Q: What does rev-vdW-DF2 give for AlH(CH₃)₂ adsorbed on the PF₃-precovered Al-terminated RuAl(100) surface (1.9 PF₃/nm²) (in-plane cell area 1.07 nm²) (remark: it may split as it lands)?
A: The shortest bond from adsorbate Al to surface Al is 2.61 Å, the shortest bond from adsorbate Al to surface Ru is 2.65 Å, the shortest bond from adsorbate C to surface Al is 2.21 Å, the shortest bond from adsorbate H to surface Al is 1.74 Å, the longest Al-C bond length within the adsorbate is 2.13 Å and the Al-H bond length within the adsorbate is 1.77 Å.